Calculated properties

Calculations on a Sb-on-Mg substitution (Sb_Mg) in magnesium aluminium oxide spinel with DD-RSH-CAM yield a free-to-bound emission linewidth at 300 K (electron capture in charge state +2) of 0.86 eV.

With harmonic transition-state theory on r2SCAN+rVV10//rev-vdW-DF2, we obtain for BH3* → BH2* + H* on Ir(111) precovered with 7.8 Cl/nm² (1.03 nm² cell) (remark: the same calculation in rev-vdW-DF2 missed its lab check on clean surfaces' barriers; the layer rearranges into a higher form than its reference, and a lower one may exist; the search may have missed a lower arrangement of the layer; the saddle is mainly another motion than the bond's breaking; further bonds break past the saddle) a log10 of the forward rate constant in s⁻¹ at 200 °C of 11.4, a log10 of the forward rate constant in s⁻¹ at 300 °C of 11.7 and a log10 of the forward rate constant in s⁻¹ at 400 °C of 11.9.

With RPBE at r2SCAN's lattice, we obtain for a Nb-on-Hf substitution adjacent to a H interstitial defect (Nb_Hf–H_i) in m-hafnium(IV) oxide (charge -1, C1 symmetry, local vibrational mode: the 3rd highest of 3) a harmonic vibrational wavenumber of 957 cm⁻¹.

Calculations on 4H-SiC (P63mc) with Mn on 6.25% of the Si sites (3.0×10²¹ cm⁻³) (periodic array of neutral dopants, site beside 4 C (quasi-cubic), at the undoped r2SCAN lattice, site symmetry 3m, no spin-orbit coupling) with LAK on r2SCAN geometries (remark: not checked against measurements; another form is close in energy, and other methods may prefer it; a negative gap means that bands overlap) yield a computed Eg between filled and empty bands (doped supercell, sampled k-points) of -0.395 eV.

Calculations on a free-standing 3.02 nm thick (0001) film of MoP [P-6m2] (19 atomic layers, both faces Mo-terminated, with 5.5 N atoms/nm² adsorbed in an ordered layer on the top face, 300 K, current along [1-100]) with PBEsol on rescaled r2SCAN geometries (remark: not checked against measurements) yield a width-normalised Sharvin conductance GSh/W of 20.7 G₀/nm, a ballistic conductance per unit cross-sectional area of 0.534 ×10¹⁵ S/m², a ratio of ballistic conductance per cross-sectional area to that of the bulk of 0.861, a conductivity relative to bulk at the same constant relaxation time of 0.561 and a fraction of the adsorbate-free film's ballistic conductance along the same lattice direction of 0.850.

Calculations on the band of the symmetric Ru-C stretch of CH bonded to two C and Ru (mixed with the skeletal bend at Ru bonded to five C and N; one mode per cell) at the reacting site after the step N-H* + Ru(EtCp)(dmpd) → N-Ru(EtCp)* + Hdmpd (dmpd = 2,4-dimethylpentadienyl) on β-Si3N4(0001) surface terminated with 6.0 NH2 and 6.0 NH per nm² (1.5 nm² cell) with PBEsol (remark: not checked against measurements; the product may have lower forms; less sure, as it couples to atoms that were held) yield an IR intensity per cell from the dynamic dipole normal to the surface of 1.8 km/mol.

Calculations on an In atom (bonded to 5 O; 3.86 Å from the defect) at an O vacancy (charge 0; the missing O was bonded to 4 In; nearest metals In at 1.4 Å, In at 2.1 Å, In at 2.2 Å, In at 2.5 Å and In at 3.8 Å) in amorphous In-Ga-Zn-O (In:Ga:Zn = 10:1:1) with r2SCAN (remark: not checked against measurements; a learned potential made the glass; it may ionize in a larger cell; with the core hole its sign may differ) yield an initial-state In 1s core-level shift (CLS) from the mean In binding energy in the defect-free film of 0.01 eV and an initial-state ΔBE(In 1s) vs. the same atom without the defect of -0.16 eV.

With r2SCAN, we obtain for InAs [F-43m] (in biaxial tension in (100), equal strains in the plane, free along its normal) an out-of-plane strain at 12% biaxial strain of -14.8 %, an out-of-plane strain at 14% biaxial strain of -17.6 %, an out-of-plane strain at 16% biaxial strain of -20.4 %, an out-of-plane strain at 18% biaxial strain of -23.8 %, an out-of-plane strain at 20% biaxial strain of -27.9 % and an out-of-plane strain at 21% biaxial strain of -30.2 %.

Calculations on the surface step Ti(CH3)Cl2* → TiCl2* + CH3* on silicon/titanium-terminated C54-TiSi2(131), cell axes a < b < c with harmonic transition-state theory on r2SCAN+rVV10//rev-vdW-DF2 (remark: the same calculation in rev-vdW-DF2 missed its lab check on barriers) yield a log10 of the forward rate constant in s⁻¹ at 200 °C of 8.2, a log10 of the forward rate constant in s⁻¹ at 300 °C of 8.8, a log10 of the forward rate constant in s⁻¹ at 400 °C of 9.3 and a log₁₀(k_−1/s⁻¹), reverse step, per site with θ = 1 for each reacting adsorbate, T = 300 °C of 8.7.

With r2SCAN-D4//ωB97X-D3(BJ), we obtain for the gas-phase ligand exchange CuI + SiCl4 → CuCl + SiCl3I (remark: not checked against measurements; the saddle lies below the separated products) a Δ‡H at 298 K (singlet PES, referenced to separated reactants) of -9.2 kJ/mol.

With HSE06 on r2SCAN geometries, we obtain for an O atom (bonded to 3 Ga; 2.30 Å from the defect) at interstitial H (charge -1; as H on metal; nearest metals Ga at 1.6 Å, Ga at 2.0 Å, Ga at 2.7 Å, Ga at 2.9 Å and Ga at 2.9 Å) in amorphous Ga2O3 (remark: such values missed their lab check; a learned potential made the glass; usually not the lowest form at this charge) a C_Q(¹⁷O) of 5.80 MHz.

Calculations on an Ir interstitial defect (Ir_i) in hexagonal gallium mononitride (charge +2, spin 1/2, about Cs symmetry, nucleus: Ga with 4 N at 1.92 to 1.96 Å, 5.45 Å from the atom with the most spin) with HSE06 (remark: this charge is never the stable one; the isotropic part lacks core polarization) yield a smallest-magnitude principal value of the ⁶⁹Ga hyperfine tensor of 2.29 MHz, a ⁶⁹Ga A-tensor eigenvalue of intermediate magnitude of 2.46 MHz and a ⁶⁹Ga principal hyperfine coupling constant (largest in magnitude) of 8.18 MHz.

With HSE06 on r2SCAN geometries, we obtain for an H atom (of a hydroxyl; nearest O at 1.007 and 1.60 Å; its O has Zn at 1.99 Å (which has 4 O), Zn at 2.03 Å (4 O), Zn at 2.10 Å (4 O)) at interstitial H (charge -1; as a hydroxyl; nearest metals Zn at 2.4 Å, Zn at 2.4 Å, Zn at 2.5 Å, Zn at 2.6 Å and Ga at 2.7 Å) in amorphous gallium zinc oxide with an atomic Ga:Zn ratio of 1:1 (remark: such values missed their lab check, which had only other elements; a learned potential made the glass; metals trap two of the electrons; includes a lasting rearrangement of the glass) a nuclear quadrupole coupling constant C_Q of ²H of 0.174 MHz and an asymmetry ηQ of the quadrupole coupling tensor of 0.00.

Calculations on an O atom (bonded to 2 Ga and 1 Zn; 2.56 Å from the defect) at an O vacancy holding two H (charge 0; as two H on metals; the missing O was bonded to 2 In, 1 Ga and 1 Zn; nearest metals In at 2.0 Å, Ga at 2.3 Å, Zn at 2.6 Å, In at 2.6 Å and Zn at 3.5 Å) in InGaZnO4 in a low-density amorphous state at 4.75 g/cm³ with r2SCAN (remark: such values missed their lab check; a learned potential made the glass; includes a lasting rearrangement of the glass) yield a C_Q(¹⁷O) of 5.01 MHz and an asymmetry ηQ of the quadrupole coupling tensor of 0.88.

With HSE06 on r2SCAN+rVV10 geometries, we obtain for tetragonal (P42/nmc) Hf0.5Zr0.5O2 with Si on 3.12% of the cation sites and Ce on 3.12% of the cation sites (stress-free, one quasi-random Hf15Zr15SiCeO64 cell) (remark: not checked against measurements; the tetragonal cell is distorted, and is tetragonal only on average) a computed energy band gap (counting any defect levels) of 4.00 eV.

With PBEsol on HSE06 geometries, we obtain for a Si-on-Hf substitution adjacent to a W-on-Hf substitution (Si_Hf–W_Hf) in HfZrO4 (hafnium zirconate) [Pc, monoclinic] (polar orthorhombic phase, Hf and Zr in alternate (001) planes, charge 0, spin 1, about C1 symmetry, nucleus: W with 7 O at 1.97 to 2.37 Å, part of the defect and with the most spin) (remark: transition-metal guests' couplings missed their lab check; much of the isotropic part may be the PAW potential's error; the PAW potential made test molecules' isotropic parts too large; the orbital term is left out, and may be large; the isotropic part lacks core polarization) a tungsten-183 isotropic HFCC of -104 MHz.

With HSE06 on r2SCAN geometries, we obtain for a Zn atom (bonded to 4 O; 3.12 Å from the defect) at interstitial H (charge -1; as H on metal; nearest metals Ga at 1.6 Å, Zn at 1.9 Å, Zn at 3.1 Å, In at 3.2 Å and In at 3.3 Å) in amorphous In-Ga-Zn-O (In:Ga:Zn = 2:1:3) (remark: such values missed their lab check; a learned potential made the glass; usually not the lowest form at this charge; includes a lasting rearrangement of the glass) a ⁶⁷Zn quadrupolar coupling constant C_Q of 20.6 MHz.

Calculations on boundary diffusion of Pt in hcp Ru along the (10-11)[1-210] symmetric tilt boundary with RPBE (remark: the same calculation in r2SCAN missed its lab check) yield a substitutional Pt energy relative to the most stable Pt site there of 0.00 eV and an energy difference between the substitutional Pt–vacancy pair on Ru sites and the most stable state of Pt there of 1.60 eV.

With HSE06, we obtain for S on C's site with added H near the interface of SiO2 on 4H-SiC(11-20) (2.2 Å into the 4H-SiC from interface 1) (remark: one site in one model; a metastable level; this method missed its lab check) a (0/-1) charge transition level above the VBM of 4H-SiC of 2.63 eV.

With HSE06, we obtain for a B-on-Al substitution adjacent to a Zr-on-Al substitution (B_Al–Zr_Al) in wurtzite aluminium nitride [P6_3mc, hexagonal] (in its lowest form at each charge) (remark: not checked against measurements) a (+/0) donor level above the valence band of 4.33 eV, a ∂(ε(+1/0) − E_VBM)/∂P of 6 meV/GPa and a pressure coefficient of EC − ε(+1/0) of 37 meV/GPa.

With r2SCAN, we obtain for a suspended (100)-oriented film, 0.66 nm in thickness, of CoSi (cobalt monosilicide) [P2_13, cubic] (12 atomic layers, both faces Co/Si-terminated and cut 0.87 Å above the next Co/Si layer, with 5.2 Cl atoms/nm² adsorbed in an ordered layer on the top face) (remark: not checked against measurements; magnetic here, unlike the bulk, perhaps spuriously) an energy of adsorption per chlorine atom from 1/2 Cl2, negative when bound, neglecting zero-point vibrations of -2.01 eV.

Calculations on the reaction Rh(EtCp)(cod)* → Rh(cyclo[CH2CH2CHCHCH2CHCHCH])(EtCp)* + H* on Rh(111) precovered with 5.7 NH per nm² (1.57 nm² cell, cod: 1,5-cyclooctadiene) with r2SCAN+rVV10//rev-vdW-DF2 (remark: the same calculation in rev-vdW-DF2 missed its lab check on clean surfaces' barriers; the slab's lower magnetic state isn't used; it binds differently on the clean surface) yield a ΔETS relative to the clean surface (gas-phase reference for both) of 1.00 eV.

Calculations on an O substitutional adjacent to an O substitutional (O_C–O_C) in C (carbon) [Fd-3m, cubic] (charge -1, spin 1/2, about Cs symmetry, nucleus: C with 3 C at 1.46 to 1.47 Å, 4.36 Å from the atom with the most spin) with HSE06 yield an isotropic ¹³C hyperfine coupling constant of 19.2 MHz, an axial component b of the carbon-13 hyperfine tensor (A∥ = a + 2b) of 6.23 MHz, a ∫(ρ↑ − ρ↓) dV over the atom's Voronoi cell of 0.051 electrons, an integrated s spin density inside the atomic PAW sphere of 0.004 electrons and an integrated p spin density inside the atomic PAW sphere of 0.033 electrons.

Calculations on the recoil ejection of Cl from the surface of initially bare cubic TaN(100), then modified (added Cl: 2.6 per nm²) (kick along the outward normal to the Cl atom, which has 1 Cl-Ta bond to the surface and is outermost, 0.77 nm² cell at 0 K) with PBEsol on r2SCAN geometries (remark: not checked against measurements) yield an unrelaxed removal energy of neutral Cl (all atoms fixed) of 4.64 eV.